{"formula": "Al₁₀AsP₇Sb₂", "sg": "Pm", "xc": "r2SCAN-L", "near-Fermi-level density of states (DOS, window half-width ≈ 0.4 eV) [states/eV per atom]": 0.252}
{"formula": "TaNb₂WSe₈", "sg": "Imm2", "case": "W_{Nb}[0] defect, periodic cell with 24 atoms", "xc": "rVV10", "remark": "doubtful: the cell's symmetry or starting geometry may have kept it from a lower structure", "near-Fermi-level density of states (DOS, window half-width ≈ 0.4 eV) [states/eV per atom]": 0.578}
{"formula": "Cu₃Ag₃Sn₂Sb₂", "sg": "Pm", "xc": "optB88-vdW", "remark": "doubtful", "near-Fermi-level density of states (DOS, window half-width ≈ 0.4 eV) [states/eV per atom]": 0.386}
{"formula": "Ti₃Mn₈Ga", "sg": "P3m1", "case": "Zr_{Ti} defect (next to 12 Mn and 4 Ti), 1-in-9 replacement", "xc": "DFT-r2SCAN", "near-Fermi-level density of states (DOS, window half-width ≈ 0.4 eV) [states/eV per atom]": 1.051}